Relaxed structures from a DFT study of these cases:
- Al on Ga's site with added H near the interface of amorphous Al2O3 on β-Ga2O3(-201)
- Al on Ga's site near the interface of amorphous Al2O3 on β-Ga2O3(-201)

They can include metastable forms and reference structures, such as a clean host or a free molecule. Learned potentials proposed many of the starting structures, and made any amorphous part.

A periodic cell (Al49Ga59O162, charge -1, net moment 1 μB), relaxed in r2SCAN:
270
Lattice="10.5862 0 0 0.3246 10.5813 0 0 0 25.3893" pbc="T T T"
Al 0.461 9.929 0.029
Ga 5.969 8.679 0.121
Ga 3.68 6.651 0.22
Ga 9.877 2.248 0.348
Ga 7.829 0.143 0.417
Ga 1.691 4.228 0.45
O 3.383 4.848 0.809
O 5.451 6.937 0.771
O 7.609 9.071 1.02
O 0.985 2.659 1.075
O 0.404 5.512 1.061
O 4.765 9.95 1.091
O 9.591 0.465 1.17
O 3.882 1.905 1.233
O 6.207 4.016 1.153
O 8.391 6.131 1.153
O 6.653 1.433 1.251
O 2.608 7.692 1.272
O 10.492 8.492 1.3
O 1.848 10.425 1.306
O 8.808 3.385 1.393
Ga 6.458 5.881 2.019
Ga 4.343 3.757 2.087
Ga 2.079 1.596 2.232
Ga 1.043 7.184 2.247
Ga 8.692 8.021 2.184
Ga 3.215 9.27 2.168
Ga 5.069 0.788 2.421
Ga 7.272 2.895 2.483
Ga 9.382 4.944 2.478
Ga 10.845 10.108 2.631
O 4.941 5.306 3.12
O 7.122 7.357 3.146
O 2.762 3.208 3.152
O 3.318 0.378 3.294
O 5.506 2.52 3.331
O 9.899 6.714 3.253
O 7.668 4.634 3.355
O 2.079 6.025 3.421
O 4.292 8.181 3.41
O 1.494 8.827 3.404
O 9.259 9.444 3.447
O 0.63 1.074 3.482
O 6.46 10.247 3.501
O 8.332 1.758 3.589
O 10.527 3.922 3.56
Ga 3.79 6.489 3.968
Ga 5.99 8.527 4.023
Ga 1.664 4.354 4.078
Ga 7.796 0.096 4.163
Ga 10.013 2.261 4.158
Ga 9.756 6.883 5.132
Ga 3.196 0.521 5.158
Ga 5.378 2.649 5.197
Ga 7.561 4.771 5.21
Ga 1.385 8.952 5.252
O 4.899 0.956 5.72
O 9.27 5.205 5.729
O 0.854 7.275 5.743
O 7.079 3.08 5.75
O 3.072 9.43 5.753
O 4.223 3.843 5.945
O 1.494 4.487 5.942
O 6.409 5.966 5.949
O 3.669 6.605 5.873
O 5.864 8.711 5.906
O 7.69 0.26 6.002
O 2.064 1.715 5.969
O 9.873 2.389 6.003
O 8.611 8.058 5.953
O 10.795 10.168 5.979
Ga 4.103 8.35 6.949
Ga 0.507 1.13 6.992
Ga 8.108 2.028 7.019
Ga 2.682 3.253 6.982
Ga 10.293 4.143 6.994
Ga 4.854 5.383 6.954
Ga 1.904 6.232 6.964
Ga 7.056 7.49 6.966
Ga 9.24 9.588 6.992
Ga 6.258 10.482 6.982
O 9.321 0.776 8.01
O 6.551 1.442 8.017
O 0.923 2.897 8.001
O 8.737 3.571 8.025
O 3.107 5.024 8.001
O 0.358 5.657 8.022
O 5.281 7.126 7.99
O 2.535 7.775 7.968
O 7.466 9.229 7.997
O 4.721 9.885 7.997
O 1.54 0.06 8.234
O 3.721 2.192 8.222
O 5.897 4.32 8.216
O 8.086 6.429 8.228
O 10.278 8.529 8.235
Ga 3.24 0.504 8.767
Ga 5.406 2.646 8.796
Ga 7.58 4.763 8.81
Ga 9.783 6.851 8.796
Ga 1.395 8.951 8.797
Ga 9.198 0.913 9.863
Ga 0.794 3.044 9.856
Ga 2.976 5.174 9.871
Ga 5.156 7.26 9.857
Ga 7.352 9.362 9.855
O 0.31 1.357 10.424
O 2.488 3.484 10.427
O 4.682 5.58 10.441
O 6.851 7.691 10.444
O 9.043 9.809 10.43
O 3.119 0.629 10.637
O 8.041 2.114 10.643
O 10.225 4.246 10.637
O 6.183 10.566 10.616
O 5.293 2.773 10.665
O 7.476 4.899 10.684
O 1.871 6.385 10.717
O 9.677 6.995 10.671
O 3.963 8.4 10.67
O 1.291 9.057 10.664
Ga 1.358 0.271 11.629
Ga 6.478 1.526 11.643
Ga 4.635 9.967 11.615
Ga 3.534 2.417 11.668
Ga 8.672 3.663 11.657
Ga 5.7 4.533 11.713
Ga 0.277 5.774 11.675
Ga 7.89 6.633 11.716
Al 2.445 7.89 11.686
Ga 10.097 8.735 11.664
O 10.708 10.288 12.637
O 4.729 1.173 12.717
O 1.993 1.798 12.656
O 6.931 3.302 12.742
O 4.128 3.966 12.682
O 6.319 6.072 12.723
O 8.542 8.172 12.681
O 2.855 9.56 12.667
O 7.513 0.453 12.846
O 9.713 2.592 12.845
O 9.124 5.425 12.778
O 0.74 7.559 12.779
O 5.677 8.921 12.842
O 1.294 4.688 12.862
O 3.433 6.882 12.924
Ga 9.216 0.907 13.34
Ga 0.828 3.003 13.387
Ga 2.964 5.178 13.443
Ga 7.369 9.351 13.408
Ga 5.138 7.279 13.452
Al 2.789 9.732 14.43
Al 4.666 1.215 14.513
Al 6.885 3.385 14.532
Al 9.139 5.5 14.594
Al 0.57 7.65 14.586
O 4.443 10.159 14.942
O 6.294 1.765 15.004
O 1.296 0.248 15.146
O 8.542 3.881 15.084
O 0.189 5.985 15.114
O 9.085 0.989 15.184
O 0.741 2.924 15.221
O 5.665 4.533 15.211
O 2.168 8.239 15.166
O 2.882 5.065 15.259
O 8.014 6.682 15.319
O 5.326 7.378 15.307
O 7.264 9.494 15.253
O 3.526 2.314 15.356
O 9.991 8.758 15.393
Al 6.429 6.077 15.912
Al 1.858 1.72 16.005
Al 7.309 0.674 16.105
Al 4.061 3.906 16.087
Al 9.643 2.736 16.208
Al 5.56 9.057 16.157
Al 10.503 10.359 16.165
Al 1.359 5.163 16.435
Al 8.46 8.297 16.417
Al 2.341 8.313 16.966
O 5.644 0.13 17.059
O 0.107 1.379 17.122
O 7.975 2.253 17.072
O 10.478 4.182 17.182
O 8.725 10.202 17.229
O 1.506 6.784 17.347
O 6.747 8.082 17.333
O 3.949 9.051 17.259
O 2.647 4.175 17.422
O 6.923 5.253 17.391
O 2.604 1.039 17.545
O 1.037 9.46 17.453
O 5.091 3.513 17.661
O 9.31 7.194 17.7
Al 4.093 0.143 17.912
Al 6.97 3.405 18.085
Al 1.075 0.431 18.284
Al 8.204 5.947 18.356
Al 3.807 4.112 18.716
Al 0.326 7.423 18.685
Al 7.796 0.545 18.805
Al 10.216 4.108 18.914
O 8.462 4.258 18.98
Al 6.626 8.275 19.105
O 6.621 1.915 19.166
O 10.705 5.747 19.554
O 2.103 7.908 19.621
O 4.365 0.442 19.662
O 4.171 5.559 19.653
O 7.48 6.809 19.716
O 4.922 8.34 19.705
O 7.545 9.638 19.696
O 9.146 0.692 19.878
O 0.463 2.875 19.855
O 10.297 8.586 19.918
O 1.167 0.172 19.953
O 3.482 2.938 19.997
Al 3.608 7.175 20.107
Al 5.211 2.064 20.276
Al 1.937 3.068 20.821
Al 1.228 9.102 20.85
Al 4.411 9.711 20.793
Al 10.525 1.275 20.9
Al 9.052 9.609 20.862
O 5.811 3.717 20.965
Al 5.027 5.295 21.336
Al 0.325 5.82 21.304
Al 7.985 6.497 21.391
O 1.663 4.658 21.669
O 9.237 5.237 21.828
O 4.088 6.86 21.791
O 2.914 9.426 21.766
O 8.641 8.034 21.922
O 10.597 10.24 21.913
O 5.391 1.471 21.971
O 1.571 1.822 21.954
O 0.901 7.327 21.996
O 6.406 6.236 22.07
O 5.551 9.312 22.071
O 9.495 2.209 22.228
O 8.142 10.558 22.305
Al 6.16 0.067 22.742
Al 5.606 3.13 22.764
O 4.286 4.404 22.76
Al 5.482 7.641 22.823
Al 8.889 3.734 22.893
Al 9.258 0.645 23.215
Al 2.646 4.753 23.175
O 7.191 3.698 23.486
Al 3.102 9.408 23.559
Al 1.737 1.714 23.681
Al 0.978 7.367 23.732
Al 8.626 8.281 23.677
O 6.916 7.957 23.985
O 3.057 0.528 24.097
O 2.061 3.4 24.15
O 2.194 6.133 24.203
O 9.865 7.032 24.233
O 4.269 8.159 24.176
O 1.523 8.95 24.254
O 0.236 1.019 24.351
O 5.273 2.411 24.405
O 9.756 4.146 24.395
O 9.413 9.721 24.392
O 6.2 10.492 24.492
O 8.261 1.663 24.665
Al 4.493 0.963 25.149
Al 6.822 2.875 25.152
Al 9.586 5.648 25.296

A periodic cell (Al49Ga59O162), relaxed in r2SCAN:
270
Lattice="10.5862 0 0 0.3246 10.5813 0 0 0 25.3893" pbc="T T T"
Al 0.461 9.932 0.029
Ga 5.97 8.677 0.123
Ga 3.678 6.655 0.218
Ga 9.877 2.252 0.348
Ga 7.829 0.14 0.42
Ga 1.689 4.232 0.444
O 3.378 4.852 0.826
O 5.448 6.938 0.787
O 7.604 9.072 1.038
O 0.984 2.668 1.089
O 0.398 5.513 1.076
O 4.764 9.947 1.107
O 9.592 0.464 1.179
O 3.881 1.907 1.242
O 6.206 4.014 1.164
O 8.388 6.131 1.167
O 6.651 1.428 1.269
O 2.611 7.688 1.288
O 10.489 8.487 1.313
O 1.849 10.424 1.317
O 8.814 3.382 1.415
Ga 6.457 5.88 2.024
Ga 4.341 3.757 2.091
Ga 2.078 1.597 2.233
Ga 1.041 7.181 2.25
Ga 8.691 8.02 2.187
Ga 3.215 9.27 2.17
Ga 5.071 0.786 2.422
Ga 7.272 2.892 2.486
Ga 9.384 4.941 2.482
Ga 10.844 10.106 2.632
O 4.941 5.304 3.133
O 2.766 3.204 3.169
O 7.122 7.355 3.16
O 3.319 0.379 3.302
O 5.506 2.52 3.34
O 9.897 6.71 3.264
O 7.668 4.633 3.364
O 2.076 6.024 3.433
O 4.29 8.181 3.422
O 1.491 8.827 3.413
O 0.631 1.071 3.491
O 9.26 9.441 3.458
O 6.457 10.249 3.515
O 8.329 1.758 3.603
O 10.525 3.923 3.575
Ga 3.787 6.489 3.963
Ga 5.989 8.529 4.022
Ga 1.663 4.352 4.077
Ga 7.797 0.095 4.162
Ga 10.012 2.258 4.156
Ga 9.758 6.88 5.137
Ga 3.196 0.519 5.16
Ga 5.38 2.646 5.2
Ga 7.562 4.767 5.214
Ga 1.385 8.951 5.255
O 4.898 0.955 5.724
O 9.269 5.204 5.734
O 0.855 7.274 5.746
O 7.079 3.078 5.754
O 3.073 9.429 5.755
O 4.226 3.84 5.949
O 1.498 4.484 5.942
O 3.671 6.601 5.871
O 5.866 8.706 5.905
O 7.691 0.255 6.002
O 2.066 1.712 5.972
O 9.876 2.387 6.003
O 6.412 5.961 5.953
O 8.613 8.053 5.955
O 10.796 10.165 5.984
Ga 4.104 8.347 6.946
Ga 0.508 1.129 6.994
Ga 8.11 2.025 7.017
Ga 2.683 3.25 6.985
Ga 10.294 4.14 6.992
Ga 4.856 5.381 6.955
Ga 1.906 6.229 6.961
Ga 7.057 7.487 6.968
Ga 9.24 9.586 6.994
Ga 6.26 10.479 6.979
O 9.321 0.775 8.008
O 6.551 1.441 8.011
O 0.924 2.896 7.999
O 8.737 3.57 8.018
O 3.109 5.023 7.998
O 0.358 5.656 8.014
O 5.281 7.124 7.987
O 2.535 7.774 7.96
O 7.466 9.226 7.995
O 4.722 9.884 7.99
O 1.545 0.054 8.225
O 3.726 2.186 8.215
O 5.901 4.314 8.21
O 8.091 6.423 8.22
O 10.283 8.522 8.226
Ga 3.243 0.501 8.764
Ga 5.408 2.643 8.794
Ga 7.581 4.76 8.807
Ga 9.785 6.848 8.793
Ga 1.396 8.949 8.793
Ga 9.2 0.91 9.865
Ga 0.796 3.041 9.858
Ga 2.979 5.17 9.872
Ga 5.158 7.258 9.858
Ga 7.354 9.36 9.857
O 0.316 1.351 10.406
O 2.494 3.478 10.409
O 4.687 5.575 10.425
O 6.857 7.685 10.427
O 9.048 9.803 10.413
O 3.123 0.625 10.627
O 8.041 2.113 10.629
O 10.225 4.245 10.623
O 6.183 10.566 10.603
O 5.296 2.769 10.656
O 7.479 4.895 10.673
O 1.871 6.384 10.702
O 9.681 6.991 10.66
O 3.964 8.401 10.655
O 1.294 9.054 10.653
Ga 1.36 0.269 11.626
Ga 6.481 1.524 11.642
Ga 4.637 9.966 11.614
Ga 3.536 2.414 11.664
Ga 8.674 3.661 11.654
Ga 5.702 4.53 11.709
Ga 0.279 5.772 11.672
Ga 7.891 6.631 11.712
Al 2.447 7.887 11.68
Ga 10.098 8.732 11.66
O 1.992 1.8 12.638
O 10.707 10.288 12.62
O 4.731 1.17 12.707
O 6.933 3.299 12.731
O 4.127 3.967 12.665
O 6.317 6.073 12.705
O 8.54 8.172 12.664
O 2.857 9.559 12.657
O 7.521 0.445 12.828
O 9.72 2.583 12.826
O 1.3 4.681 12.845
O 9.126 5.422 12.766
O 0.741 7.556 12.768
O 5.685 8.914 12.825
O 3.438 6.876 12.908
Ga 9.219 0.904 13.341
Ga 0.83 3.002 13.386
Ga 2.966 5.176 13.442
Ga 7.371 9.349 13.409
Ga 5.14 7.277 13.451
Al 2.791 9.728 14.425
Al 4.669 1.21 14.511
Al 6.889 3.382 14.529
Al 9.142 5.498 14.59
Al 0.572 7.647 14.584
O 4.448 10.151 14.928
O 6.298 1.759 14.989
O 1.298 0.248 15.134
O 8.548 3.876 15.067
O 0.193 5.98 15.102
O 9.087 0.984 15.178
O 0.743 2.921 15.214
O 5.668 4.531 15.2
O 2.171 8.235 15.158
O 7.266 9.491 15.248
O 3.527 2.311 15.347
O 2.885 5.061 15.252
O 8.014 6.681 15.307
O 5.329 7.375 15.298
O 9.991 8.757 15.385
Al 6.432 6.074 15.909
Al 1.86 1.717 16.002
Al 7.308 0.675 16.106
Al 4.064 3.902 16.085
Al 9.644 2.736 16.205
Al 5.56 9.055 16.156
Al 10.503 10.357 16.164
Al 1.361 5.161 16.435
Al 8.462 8.295 16.416
Al 2.342 8.312 16.962
O 5.643 0.131 17.05
O 0.11 1.378 17.116
O 7.973 2.258 17.058
O 10.479 4.18 17.178
O 8.723 10.202 17.227
O 1.505 6.783 17.341
O 6.746 8.079 17.328
O 3.951 9.05 17.253
O 2.65 4.174 17.416
O 6.928 5.249 17.384
O 1.04 9.46 17.447
O 2.607 1.037 17.541
O 5.093 3.512 17.655
O 9.31 7.191 17.696
Al 4.095 0.142 17.912
Al 6.971 3.402 18.081
Al 1.077 0.43 18.282
Al 8.207 5.941 18.355
Al 3.809 4.109 18.714
Al 0.326 7.418 18.685
Al 7.792 0.535 18.811
Al 10.216 4.102 18.912
O 8.462 4.252 18.977
Al 6.624 8.267 19.104
O 6.621 1.91 19.162
O 10.703 5.742 19.553
O 2.102 7.903 19.622
O 4.367 0.437 19.663
O 4.171 5.554 19.657
O 7.479 6.802 19.715
O 4.921 8.334 19.709
O 7.541 9.629 19.7
O 9.139 0.685 19.887
O 0.462 2.87 19.855
O 10.297 8.581 19.919
O 1.164 0.17 19.952
O 3.485 2.934 19.995
Al 3.606 7.169 20.11
Al 5.213 2.059 20.277
Al 1.938 3.062 20.818
Al 1.228 9.1 20.846
Al 4.41 9.706 20.794
Al 10.524 1.271 20.9
Al 9.051 9.601 20.863
O 5.812 3.711 20.971
Al 5.027 5.291 21.337
Al 0.325 5.815 21.302
Al 7.984 6.49 21.39
O 1.663 4.652 21.67
O 9.238 5.233 21.836
O 4.084 6.854 21.798
O 2.911 9.422 21.768
O 8.64 8.028 21.924
O 10.597 10.236 21.919
O 5.392 1.467 21.977
O 1.571 1.819 21.955
O 0.901 7.318 22.001
O 6.406 6.232 22.073
O 5.54 9.309 22.085
O 9.493 2.205 22.238
O 8.14 10.545 22.318
Al 6.156 0.062 22.748
Al 5.606 3.128 22.765
O 4.288 4.402 22.768
Al 5.48 7.634 22.825
Al 8.889 3.732 22.898
Al 9.259 0.64 23.214
Al 2.646 4.752 23.172
O 7.191 3.697 23.495
Al 3.101 9.402 23.559
Al 1.736 1.712 23.679
Al 0.976 7.363 23.735
Al 8.623 8.283 23.674
O 6.914 7.954 23.994
O 3.053 0.523 24.105
O 2.059 3.399 24.155
O 2.19 6.124 24.218
O 9.862 7.033 24.243
O 4.264 8.149 24.19
O 1.523 8.944 24.264
O 0.236 1.02 24.361
O 5.27 2.411 24.413
O 9.751 4.14 24.413
O 9.41 9.72 24.404
O 6.197 10.491 24.505
O 8.257 1.666 24.682
Al 4.487 0.965 25.149
Al 6.819 2.876 25.151
Al 9.582 5.651 25.302

A periodic cell (Al49Ga59O162), relaxed in HSE06:
270
Lattice="10.5862 0 0 0.3246 10.5813 0 0 0 25.3893" pbc="T T T"
Al 0.46 9.939 0.025
Ga 5.967 8.688 0.111
Ga 3.67 6.662 0.216
Ga 7.832 0.149 0.421
Ga 9.872 2.257 0.351
Ga 1.683 4.239 0.436
O 3.369 4.858 0.817
O 5.443 6.947 0.77
O 7.604 9.08 1.023
O 0.984 2.672 1.075
O 0.395 5.519 1.069
O 4.761 9.956 1.104
O 9.592 0.469 1.172
O 3.881 1.911 1.24
O 6.204 4.018 1.16
O 8.389 6.136 1.168
O 6.649 1.435 1.263
O 2.609 7.693 1.293
O 10.486 8.495 1.317
O 1.844 10.428 1.32
O 8.814 3.386 1.419
Ga 6.448 5.892 2.012
Ga 4.335 3.765 2.082
Ga 2.071 1.605 2.231
Ga 8.686 8.031 2.183
Ga 3.213 9.279 2.164
Ga 1.036 7.192 2.252
Ga 5.065 0.796 2.416
Ga 7.266 2.903 2.48
Ga 9.375 4.949 2.481
Ga 10.841 10.111 2.627
O 4.931 5.318 3.114
O 7.111 7.369 3.142
O 2.756 3.217 3.155
O 3.313 0.389 3.301
O 5.501 2.528 3.338
O 9.891 6.718 3.265
O 7.664 4.639 3.365
O 2.072 6.032 3.433
O 4.286 8.188 3.421
O 1.48 8.835 3.415
O 9.249 9.458 3.445
O 0.617 1.084 3.479
O 6.452 10.258 3.511
O 8.322 1.768 3.603
O 10.519 3.931 3.573
Ga 3.782 6.498 3.959
Ga 5.984 8.539 4.016
Ga 1.655 4.36 4.072
Ga 7.789 0.106 4.16
Ga 10.004 2.268 4.153
Ga 9.762 6.877 5.139
Ga 3.199 0.516 5.16
Ga 5.382 2.645 5.199
Ga 7.565 4.765 5.215
Ga 1.387 8.95 5.257
O 4.899 0.956 5.719
O 9.27 5.204 5.73
O 0.857 7.273 5.743
O 7.079 3.078 5.752
O 3.074 9.427 5.75
O 1.503 4.481 5.939
O 3.677 6.598 5.868
O 5.871 8.703 5.901
O 7.692 0.253 6.001
O 2.072 1.704 5.983
O 9.878 2.386 6.002
O 4.234 3.833 5.962
O 6.419 5.954 5.967
O 8.621 8.048 5.965
O 10.802 10.16 5.996
Ga 4.105 8.347 6.945
Ga 0.509 1.129 6.995
Ga 8.109 2.026 7.019
Ga 2.684 3.249 6.985
Ga 10.294 4.14 6.994
Ga 4.856 5.381 6.958
Ga 1.906 6.229 6.962
Ga 7.058 7.488 6.968
Ga 9.241 9.586 6.996
Ga 6.26 10.481 6.98
O 9.318 0.779 8.011
O 6.544 1.448 8.002
O 0.921 2.9 8.001
O 8.73 3.577 8.011
O 3.106 5.027 8.002
O 0.352 5.662 8.004
O 5.277 7.129 7.99
O 2.53 7.78 7.95
O 7.463 9.229 7.997
O 4.716 9.891 7.979
O 1.545 0.054 8.231
O 3.725 2.187 8.222
O 5.9 4.315 8.218
O 8.091 6.425 8.227
O 10.283 8.523 8.233
Ga 3.241 0.502 8.766
Ga 5.406 2.645 8.796
Ga 7.58 4.763 8.81
Ga 9.784 6.85 8.795
Ga 1.396 8.95 8.795
Ga 9.205 0.904 9.869
Ga 0.802 3.036 9.862
Ga 2.984 5.166 9.878
Ga 5.162 7.252 9.862
Ga 7.358 9.355 9.861
O 0.319 1.348 10.406
O 2.497 3.475 10.411
O 4.691 5.571 10.425
O 6.859 7.682 10.428
O 9.05 9.8 10.413
O 3.128 0.617 10.63
O 8.048 2.103 10.643
O 10.234 4.236 10.637
O 6.19 10.556 10.618
O 5.302 2.761 10.66
O 7.486 4.89 10.677
O 1.879 6.375 10.718
O 9.688 6.986 10.663
O 3.972 8.391 10.67
O 1.3 9.047 10.655
Ga 1.363 0.266 11.628
Ga 6.483 1.518 11.648
Ga 4.639 9.96 11.62
Ga 3.54 2.412 11.67
Ga 8.676 3.656 11.658
Ga 5.705 4.527 11.715
Ga 0.281 5.768 11.679
Ga 7.894 6.628 11.717
Al 2.45 7.883 11.688
Ga 10.101 8.729 11.665
O 1.989 1.802 12.631
O 10.704 10.292 12.612
O 4.731 1.171 12.715
O 6.934 3.3 12.738
O 4.124 3.971 12.659
O 6.315 6.075 12.7
O 8.537 8.176 12.658
O 2.857 9.557 12.662
O 7.523 0.443 12.838
O 9.72 2.58 12.833
O 9.128 5.424 12.772
O 0.739 7.559 12.777
O 5.686 8.913 12.835
O 1.3 4.678 12.855
O 3.44 6.874 12.922
Ga 9.22 0.902 13.345
Ga 0.829 2.998 13.388
Ga 2.964 5.173 13.446
Ga 7.371 9.348 13.413
Ga 5.143 7.277 13.455
Al 2.794 9.724 14.43
Al 4.671 1.208 14.519
Al 6.893 3.38 14.536
Al 9.148 5.497 14.594
Al 0.572 7.649 14.593
O 4.448 10.151 14.933
O 6.3 1.758 14.995
O 1.3 0.24 15.138
O 8.553 3.877 15.071
O 0.197 5.983 15.108
O 9.089 0.979 15.181
O 0.743 2.904 15.213
O 5.674 4.528 15.209
O 2.168 8.236 15.166
O 2.885 5.049 15.254
O 8.022 6.677 15.314
O 5.343 7.374 15.3
O 7.27 9.489 15.253
O 3.531 2.307 15.359
O 9.992 8.757 15.395
Al 6.441 6.072 15.91
Al 1.859 1.706 16.002
Al 7.312 0.675 16.11
Al 4.064 3.9 16.097
Al 9.65 2.732 16.206
Al 5.567 9.053 16.16
Al 10.504 10.357 16.168
Al 1.372 5.167 16.444
Al 8.462 8.297 16.423
O 5.641 0.126 17.05
Al 2.339 8.318 16.968
O 0.112 1.373 17.116
O 7.976 2.262 17.054
O 10.497 4.175 17.178
O 8.721 10.208 17.233
O 1.504 6.79 17.347
O 6.752 8.082 17.334
O 3.952 9.047 17.253
O 2.668 4.194 17.425
O 6.928 5.254 17.386
O 2.604 1.03 17.541
O 1.038 9.463 17.45
O 5.098 3.522 17.665
O 9.309 7.196 17.703
Al 4.094 0.137 17.908
Al 6.977 3.406 18.075
Al 1.077 0.43 18.281
Al 8.204 5.95 18.354
Al 3.819 4.121 18.725
Al 0.325 7.42 18.689
Al 7.79 0.536 18.816
Al 10.217 4.11 18.908
O 8.466 4.26 18.963
Al 6.628 8.271 19.107
O 6.625 1.917 19.159
O 10.698 5.748 19.555
O 2.107 7.91 19.623
O 4.366 0.443 19.658
O 4.172 5.564 19.668
O 7.478 6.806 19.717
O 4.924 8.342 19.709
O 7.546 9.631 19.702
O 9.133 0.686 19.894
O 0.455 2.878 19.857
O 10.304 8.586 19.919
O 1.157 0.18 19.951
O 3.48 2.942 19.996
Al 3.609 7.179 20.117
Al 5.215 2.066 20.273
Al 1.931 3.068 20.815
Al 1.23 9.11 20.838
Al 4.412 9.714 20.789
Al 10.518 1.277 20.902
Al 9.057 9.605 20.863
O 5.803 3.717 20.972
Al 5.024 5.298 21.342
Al 0.318 5.816 21.303
Al 7.982 6.494 21.391
O 1.658 4.657 21.666
O 9.232 5.234 21.835
O 4.09 6.864 21.8
O 2.912 9.428 21.761
O 8.645 8.028 21.917
O 10.596 10.24 21.916
O 5.402 1.472 21.97
O 1.561 1.828 21.953
O 0.9 7.314 22.001
O 6.404 6.24 22.072
O 5.536 9.321 22.081
O 9.486 2.207 22.242
O 8.141 10.535 22.329
Al 6.155 0.066 22.748
Al 5.6 3.131 22.76
O 4.282 4.407 22.766
Al 5.48 7.647 22.819
Al 8.881 3.733 22.903
Al 9.26 0.642 23.214
Al 2.64 4.759 23.166
O 7.184 3.692 23.493
Al 3.101 9.41 23.551
Al 1.727 1.721 23.675
Al 0.973 7.37 23.731
Al 8.623 8.3 23.662
O 6.914 7.972 23.981
O 3.045 0.532 24.099
O 2.047 3.41 24.146
O 2.191 6.133 24.212
O 9.859 7.045 24.24
O 4.264 8.16 24.182
O 1.525 8.949 24.261
O 0.232 1.026 24.359
O 5.264 2.413 24.406
O 9.736 4.152 24.413
O 9.415 9.727 24.403
O 6.185 10.497 24.5
O 8.256 1.671 24.684
Al 4.481 0.969 25.145
Al 6.811 2.872 25.147
Al 9.579 5.663 25.299
